Computed values

With r2SCAN, we obtain for Hf2TiInN (P4/mmm) a Ti quadrupolar coupling constant CQ (absolute value) of 54.8 MHz, a maximum titanium nuclear quadrupole resonance (NQR) frequency of 11.7 MHz, an EFG Vzz (In) of -2.30 ×10²¹ V/m², an In quadrupolar asymmetry parameter ηQ of 0.00, an In quadrupolar coupling constant CQ (absolute value) of 42.9 MHz and a maximum indium nuclear quadrupole resonance (NQR) frequency of 7.14 MHz.
Calculations on SrEuBr2F2 (P4mm) with r2SCAN+rVV10 yield a Eu quadrupolar coupling constant CQ (absolute value) of 109 MHz, a maximum europium nuclear quadrupole resonance (NQR) frequency of 32.6 MHz, an EFG Vzz (F) of 0.49 ×10²¹ V/m² and a F quadrupolar asymmetry parameter ηQ of 0.19.
With r2SCAN, we obtain for Sc8Ru2Ga (Imm2) a Ga quadrupolar coupling constant CQ (absolute value) of 10.1 MHz and a maximum gallium nuclear quadrupole resonance (NQR) frequency of 5.53 MHz.
Calculations on Mn2BiTe (P-6m2) with r2SCAN yield a Bi quadrupolar coupling constant CQ (absolute value) of 526 MHz and a maximum bismuth nuclear quadrupole resonance (NQR) frequency of 87.7 MHz.
With r2SCAN+rVV10, we obtain for ScTiTe4 (P2/m) a Ti quadrupolar coupling constant CQ (absolute value) of 9.59 MHz and a maximum titanium nuclear quadrupole resonance (NQR) frequency of 2.04 MHz.
Calculations on HgGaAlTe2Se2 (C2) with r2SCAN+rVV10 yield an Al quadrupolar coupling constant CQ (absolute value) of 2.66 MHz, a maximum aluminum nuclear quadrupole resonance (NQR) frequency of 0.707 MHz, an EFG Vzz (Te) of -25.0 ×10²¹ V/m², a Te quadrupolar asymmetry parameter ηQ of 0.49, an EFG Vzz (Se) of -16.5 ×10²¹ V/m² and a Se quadrupolar asymmetry parameter ηQ of 0.64.
Calculations on ordered LaGa3.5Al0.5 (P-4m2) with r2SCAN yield an Al quadrupolar coupling constant CQ (absolute value) of 7.16 MHz and a maximum aluminum nuclear quadrupole resonance (NQR) frequency of 2.15 MHz.
Calculations on YAg2Al3 (P6/mmm) with r2SCAN yield an Al quadrupolar coupling constant CQ (absolute value) of 1.29 MHz and a maximum aluminum nuclear quadrupole resonance (NQR) frequency of 0.362 MHz.
Calculations on CoCrF5 (Immm) with r2SCAN+U yield a Cr quadrupolar coupling constant CQ (absolute value) of 2.28 MHz and a maximum chromium nuclear quadrupole resonance (NQR) frequency of 1.26 MHz.
Calculations on ScInO3 (R-3) with r2SCAN yield an In quadrupolar coupling constant CQ (absolute value) of 77.6 MHz, a maximum indium nuclear quadrupole resonance (NQR) frequency of 12.9 MHz, an EFG Vzz (O) of -4.05 ×10²¹ V/m², an O quadrupolar asymmetry parameter ηQ of 0.81, an O quadrupolar coupling constant CQ (absolute value) of 2.51 MHz and a maximum oxygen nuclear quadrupole resonance (NQR) frequency of 0.684 MHz.
Calculations on CrMnAl2 (P4mm) with r2SCAN yield a Mn quadrupolar coupling constant CQ (absolute value) of 2.75 MHz and a maximum manganese nuclear quadrupole resonance (NQR) frequency of 0.824 MHz.
With r2SCAN, we obtain for Ca2CuZn2As3 (P63/mmc) a Cu quadrupolar coupling constant CQ (absolute value) of 50.1 MHz, a maximum copper nuclear quadrupole resonance (NQR) frequency of 25.1 MHz, an EFG Vzz (Zn) of 0.94 ×10²¹ V/m², a Zn quadrupolar asymmetry parameter ηQ of 0.00, a Zn quadrupolar coupling constant CQ (absolute value) of 2.77 MHz and a maximum zinc nuclear quadrupole resonance (NQR) frequency of 0.832 MHz.